When a neutral W self-interstitial in Ir1 Nb1 O9 W1 (P3) (36-atom cell) is calculated with r2SCAN, the maximum host-atom displacement Δr_max is 0.950 Å.

When a neutral vacancy on the Se sublattice (site 1 of 3) in Ag2 S1 Se3 Si1 Sr1 (P1) (32-atom cell) is calculated with HSE06, the maximum host-atom displacement Δr_max is 1.558 Å.

We ran r2SCAN on a neutral K-on-Au antisite in KNa2Au3P2 (R-3m) (32-atom cell) and found that its maximum host-atom displacement Δr_max is 0.722 Å.

When a neutral H interstitial in LiCoSO4F (P-1) (32-atom cell) is calculated with r2SCAN, the maximum host-atom displacement Δr_max is 0.920 Å.